{"compound": "sphalerite zinc(II) selenide", "method": "r2SCAN", "static dielectric constant κ": 9.5, "experiment": "static permittivity = 9.1 (clamped)"}
{"compound": "Ba2IrTaO6", "space_group": "Fm-3m", "method": "r2SCAN", "static dielectric constant κ": 19.1}
{"compound": "cesium hexachlorocerate(IV)", "space_group": "P-3m1", "method": "r²SCAN and r²SCAN+rVV10", "static dielectric constant κ": 6.5}
{"compound": "samarium(III) formate", "space_group": "R3m", "method": "r2SCAN", "static dielectric constant κ": 6.9}
{"compound": "MnP2O7", "space_group": "P-1", "method": "r²SCAN+U and HSE06", "static dielectric constant κ": 8.1}
{"compound": "barium tellurite", "space_group": "P21/m", "method": "r2SCAN", "static dielectric constant κ": 13.1, "experiment": "BaTeO3 (phase not stated): static permittivity = 10 (ceramic, microwave frequency)"}
{"compound": "SrAl2Te2Se2", "space_group": "Cccm", "method": "r²SCAN and r²SCAN+rVV10", "static dielectric constant κ": 10.9}
{"compound": "RbPrSe2", "space_group": "R-3m", "method": "r²SCAN and r²SCAN+rVV10", "static dielectric constant κ": 12.2}
{"compound": "BaTi(PO4)2", "space_group": "C2/m", "method": "r2SCAN", "static dielectric constant κ": 13.3}
{"compound": "SrB4O6F2", "space_group": "P-1", "method": "r2SCAN", "static dielectric constant κ": 4.7}
{"compound": "MgHgSn2P4", "space_group": "I-4", "method": "r²SCAN and r²SCAN+rVV10", "static dielectric constant κ": 13.8}
{"compound": "AgC2O2", "space_group": "P21/c", "method": "r²SCAN and r²SCAN+rVV10", "static dielectric constant κ": 9.6}
{"compound": "Ba2FeO3F", "space_group": "P4/nmm", "method": "r²SCAN+U and HSE06", "static dielectric constant κ": 16.1}
{"compound": "CaCuCrS3", "space_group": "P21/m", "method": "r²SCAN and HSE06", "static dielectric constant κ": 14.7}
{"compound": "MnGaO3", "space_group": "Cmcm", "method": "r²SCAN+U and HSE06", "static dielectric constant κ": 13.6}
{"compound": "MoTe2O7", "space_group": "P21/c", "method": "r2SCAN", "static dielectric constant κ": 16.1}
{"compound": "SrTiSi3O9", "space_group": "P-6c2", "method": "r2SCAN", "static dielectric constant κ": 10.6}
{"compound": "AlGeO3", "space_group": "P-31m", "method": "r2SCAN", "static dielectric constant κ": 7.9}
{"compound": "Ge(TeO3)2", "space_group": "P21/c", "method": "r2SCAN", "static dielectric constant κ": 8.3}
{"compound": "Sr2ZnSbP", "space_group": "Cmc21", "method": "r²SCAN and r²SCAN+rVV10", "static dielectric constant κ": 15.7}
{"compound": "NbPtGa", "space_group": "F-43m", "method": "r2SCAN", "static dielectric constant κ": 29.2}
{"compound": "Ba3NF3", "space_group": "P21/m", "method": "r2SCAN", "static dielectric constant κ": 27.6}
{"compound": "Pb3Ga10GeO20", "space_group": "C2/m", "method": "r2SCAN", "static dielectric constant κ": 20.8}
{"compound": "AgBiMo4O14", "space_group": "I4", "method": "r2SCAN", "remark": "has imaginary modes", "static dielectric constant κ": 18.5}